We ran r²SCAN+rVV10 on Bi2CaLa2 (I4/mmm) and found that its mean atomic volume is 34.6 Å³ per atom. When Ba7BiO36Ti20 (P1) is calculated with r²SCAN+U, the mean atomic volume is 12.5 Å³ per atom. We ran DFT-r2SCAN on Fe2Ni3 (P4/mmm) and found that its mean atomic volume is 11.0 Å³ per atom. We ran DFT-r2SCAN on Ba4YCuW2O12 (P4/mmm) and found that its mean atomic volume is 14.4 Å³ per atom. We ran DFT-r2SCAN on La2ZrSe5 (Pnma) and found that its mean atomic volume is 25.2 Å³ per atom. When Co4Fe5Ge (C2/m) is calculated with DFT-r2SCAN, the mean atomic volume is 11.5 Å³ per atom. We ran DFT (LDA) on C2NbTi3 (R-3m) and found that its mean atomic volume is 12.8 Å³ per atom. When copper(I) orthovanadate (Cu3VO4) (I-42m) is calculated with DFT-r2SCAN, the mean atomic volume is 11.5 Å³ per atom. When MgSbF5 (Cmcm) is calculated with r²SCAN+rVV10, the mean atomic volume is 13.0 Å³ per atom. We ran DFT-r2SCAN on S5Sc4Se (C2/m) and found that its mean atomic volume is 22.2 Å³ per atom. When ZrCuSiAs (P4/nmm) is calculated with DFT-r2SCAN, the mean atomic volume is 16.1 Å³ per atom. We ran r²SCAN+rVV10 on MgZr2 (R-3m) and found that its mean atomic volume is 23.3 Å³ per atom. When spinel CuIn5S8 is calculated with r²SCAN+rVV10, the mean atomic volume is 21.8 Å³ per atom. We ran r²SCANh on BiCd2SbO6 (R3) and found that its mean atomic volume is 13.7 Å³ per atom. When IrTaO4 (I41md) is calculated with r²SCAN+rVV10, the mean atomic volume is 11.3 Å³ per atom. We ran DFT-r2SCAN on B4Ir4Mg (P4_2/n) and found that its mean atomic volume is 12.4 Å³ per atom.